Simulation summary

compound  system  functional  remark  result
amorphous Ga-Zn-O with Ga:Zn = 5:1  O atom (neighbours Ga at 1.82 Å (which has 4 O), Ga at 1.83 Å (4 O), Zn at 2.11 Å (5 O); 2.65 Å from the defect) at an O vacancy (charge +2; the missing O was bonded to 3 Ga; nearest metals Ga at 2.3 Å, Ga at 2.3 Å, Ga at 2.6 Å, Ga at 2.8 Å and Ga at 3.5 Å), 1 eV broadening, energies calibrated against the measured ZnO peak  LAK with a full core hole on r²SCAN geometries  such values missed their lab check; a learned potential made the glass  onset energy of the oxygen K-edge NEXAFS spectrum at the 0.25 Mb level 532.13 eV; centre of gravity of the oxygen K-edge X-ray absorption spectrum over 528–548 eV 538.59 eV; 1st peak energy in O K-XANES (of 2 peaks) 533.9 eV; photon energy of O K-edge absorption peak 2 of 2 541.6 eV
amorphous In-Ga-O with In:Ga = 3:1  O atom (neighbours Ga at 1.89 Å (which has 4 O), Ga at 1.93 Å (4 O), In at 2.30 Å (6 O), In at 2.32 Å (5 O)), undefected host, quenched structure no. 6, broadening width 1 eV, energies corrected to reproduce the experimental peak in ZnO  LAK with a full core hole on r²SCAN geometries  such values missed their lab check; a learned potential made the glass  onset energy of the oxygen K-edge NEXAFS spectrum at the 0.25 Mb level 532.94 eV; centre of gravity of the oxygen K-edge X-ray absorption spectrum over 528–548 eV 538.27 eV; 1st peak energy in O K-XANES (of 2 peaks) 534.9 eV; photon energy of O K-edge absorption peak 2 of 2 546.3 eV
amorphous Ga-Zn-O with Ga:Zn = 2:1  O atom (neighbours Ga at 1.82 Å (which has 4 O), Ga at 1.94 Å (4 O), Ga at 1.95 Å (4 O); 1.69 Å from the defect) at an O vacancy (charge +2; the missing O was bonded to 2 Ga and 1 Zn; nearest metals Ga at 1.9 Å, Ga at 2.1 Å, Zn at 2.5 Å, Ga at 3.4 Å and Ga at 3.5 Å), 1 eV broadening, energies calibrated against the measured ZnO peak  LAK with a full core hole on r²SCAN geometries  such values missed their lab check; a learned potential made the glass  onset energy of the oxygen K-edge NEXAFS spectrum at the 0.25 Mb level 532.97 eV; centre of gravity of the oxygen K-edge X-ray absorption spectrum over 528–548 eV 538.58 eV; 1st peak energy in O K-XANES (of 3 peaks) 534.2 eV; photon energy of O K-edge absorption peak 2 of 3 536.9 eV; energy of the 3rd of 3 peaks in the O K-edge XAS spectrum 540.5 eV
amorphous InGaZnO4 of low density (4.75 g/cm³)  O atom (of a hydroxyl; neighbours Zn at 2.12 Å (which has 4 O), Zn at 2.13 Å (4 O), In at 2.21 Å (6 O); H at 0.996 Å; 1.0 Å from the defect) at interstitial H (charge +1; as a hydroxyl; nearest metals Zn at 2.5 Å, In at 2.6 Å, Zn at 2.6 Å, In at 2.8 Å and In at 3.0 Å), 1 eV broadening, energy scale calibrated to ZnO's measured peak  r²SCAN with a full core hole  such values missed their lab check; a learned potential made the glass  onset energy of the oxygen K-edge NEXAFS spectrum at the 0.25 Mb level 533.19 eV; centre of gravity of the oxygen K-edge X-ray absorption spectrum over 528–548 eV 539.21 eV; 1st peak energy in O K-XANES (of 3 peaks) 534.0 eV; photon energy of O K-edge absorption peak 2 of 3 537.6 eV; energy of the 3rd of 3 peaks in the O K-edge XAS spectrum 540.3 eV